Calculated properties

Task: estimate the HSE06-D3(BJ)//r2SCAN+rVV10 with a ωB97M-V cluster correction result for the reaction O-TaCl4* + H2 → O-TaHCl3* + HCl (co-reactant's ligand exchange; following O-H* + TaCl5 → O-TaCl4* + HCl; the grafted Ta is bonded to one O and one OH of the surface) on α-cristobalite SiO2(101) slab with 4.9 single Si–OH groups per square nanometer of surface (A_cell = 1.63 nm²) (remark: r2SCAN+rVV10 missed its lab check on barriers).
Answer: activation barrier (from the adsorbed state) 1.39 eV, transition-state energy (relative to the separated reactants) 1.29 eV, reverse barrier (from the adsorbed products) 0.34 eV and overall barrier (largest rise from any state to a later one, desorption included) 1.39 eV

Q: What does rev-vdW-DF2//r2SCAN+rVV10 give for the etch step (*Ge)SiH3 + HF(g) → *GeH + SiH3F(g) (HF breaking the last Si-Ge back bond) on Ge(111), with one H on each top Ge atom (1.25 nm² cell) (remark: r2SCAN+rVV10 missed its lab check on barriers)?
A: The activation barrier (from the adsorbed state) is 1.39 eV, the transition-state energy (relative to the separated reactants) is 1.22 eV and the reverse barrier (from the adsorbed products) is 2.06 eV.

Q: What does r2SCAN+rVV10 give for the etch step F2(g) → F (on a further Si) + F (on the site's neighbour Ge and the site's own Si), with the surface's Ge-Si (the named bond) parted (the first reaction of F2 near the Si-Ge back bond of (*Ge)(*Si)(*SiF)SiF; Ge in place of one of the site's Si neighbours) on Si(100)-(2×1), with one F on each dimer atom (1.18 nm² cell) (remark: this method missed its lab check on barriers; another bond may react more easily; no saddle was found; the barrier from the intact adsorbed state is unknown)?
A: The activation barrier (from the start of the path) is 0.00 eV.

Q: What does HSE06-D3(BJ)//r2SCAN+rVV10 give for the etch step (*N)2SiF2 + HF(g) → (*N)SiF3 + *NH (HF breaking the Si-N back bond; once the site has reacted with 1 HF) on amorphous Si3N4 functionalized with NH2 (4.3/nm²) and NH (4.3/nm²) (site: Si, initial bonds: F 1.59 Å, F 1.61 Å, N 1.73 Å, N 1.75 Å, bond broken: 1.73 Å, cell area: 1.16 nm²) (remark: r2SCAN+rVV10 missed its lab check on barriers; a proton is already shared or passed in the adsorbed state; its edge-sharing tetrahedra may be unusually reactive; one patch of a glass that a learned potential made; one site of one small amorphous model; the surface is metastable, as it has a lower form)?
A: The activation barrier (from the adsorbed state) is 1.57 eV.

Q: What does ωB97M-V//r2SCAN+rVV10 give for the reaction O-H* + Sb(NMe2)3 → O-Sb(NMe2)2* + HNMe2 (first ligand exchange) on hydroxylated α-Al2O3(0001) with 15.3 bridging OH/nm² (in-plane supercell area 1.37 nm²) (remark: r2SCAN+rVV10 missed its lab check on barriers)?
A: The activation barrier (from the adsorbed state) is 0.81 eV, the transition-state energy (relative to the separated reactants) is -0.14 eV and the reverse barrier (from the adsorbed products) is 0.39 eV.

Task: estimate the rev-vdW-DF2//r2SCAN+rVV10 result for the ligand transfer Cl* + Zn(CH3)2 → CH3* + ZnCl(CH3), which hands CH3 to a top Hf atom (originally bonded to 4 O and 3 Cl) on chlorinated monoclinic HfO2(-111), with 9.2 Cl per nm² (1.31 nm² cell) (remark: r2SCAN+rVV10 missed its lab check on barriers; includes the strain of a crowded layer).
Answer: activation barrier (from the adsorbed state) 1.03 eV and transition-state energy (relative to the separated reactants) 0.72 eV